DFT results

W₃Nb₂MoRu₃Ni₃ (P-1, triclinic) by PBEsol -> Voigt–Reuss–Hill shear modulus 115.2 GPa, E_VRH 303.6 GPa, maximum zone-centre vibrational frequency of the computational cell 255.8 cm^-1, formation energy referenced to the Pmmm phases of WMoRuNi and WNbRuNi -3.884 meV atom⁻¹, VRH Poisson's ratio 0.317, polycrystalline longitudinal sound velocity 5.752 km s⁻¹
Ag₄TeSe (P4mm, tetragonal) by rVV10 -> V/N 26 Å³/atom